Calculated properties

At the r2SCAN+rVV10 with HSE06 band edges level, SnO(001) [P4/nmm] on top of BaHfN2(001) [P4/nmm] shows a valence-band edge of SnO above that of BaHfN2 of 0.0310 eV and a conduction-band edge of SnO above that of BaHfN2 of -1.87 eV.
At the r2SCAN+rVV10 with HSE06 band edges level, LiAlSi(110) [F-43m] on top of CuGaS2(110) [I-42d] shows a valence-band edge of LiAlSi above that of CuGaS2 of 0.859 eV and a conduction-band edge of LiAlSi above that of CuGaS2 of -0.861 eV.
At the dielectric-dependent PBE0 level, amorphous Ca0.5Ta0.5O1.5N0.17 on 4H-SiC (remark: a learned potential made the glass) shows a theoretical E_g of the dielectric of 5.57 eV.
According to r2SCAN+rVV10, P63/mmc NbSe2(0001) on F-43m TiPtGe(110) (remark: this method failed a lab check: work of separation) has a work of separation of 1.74 J/m2.
According to r2SCAN+rVV10 with HSE06 band edges, Pbam Bi2Al4O9(010) on I-42d CuAlS2(101) has a valence-band edge of Bi2Al4O9 above that of CuAlS2 of -1.55 eV and a conduction-band edge of Bi2Al4O9 above that of CuAlS2 of -0.828 eV.
According to HSE06 with r2SCAN's spin-orbit shift, a bilayer with SnSe2 on top of TiNBr has a theoretical energy gap of TiNBr of 1.60 eV and a theoretical energy gap of SnSe2 of 1.45 eV.
According to r2SCAN+rVV10, a Si3Ge(110) [P-4m2] [diamond structure (100)]/Ba2OTe(001) [P4/nmm] junction has a work of separation of 0.593 J/m2, a shortest distance across the interface of 2.61 Å and an interface dipole potential of 1.71 eV.
According to r2SCAN+rVV10, a Hf3Te2(001) [I4/mmm]/Pd2B(010) [Pnnm] junction, fit 2 has a work of separation of 0.949 J/m2, a shortest distance across the interface of 2.68 Å and a ΔΦ (Hf3Te2 relative to Pd2B) of -0.495 eV.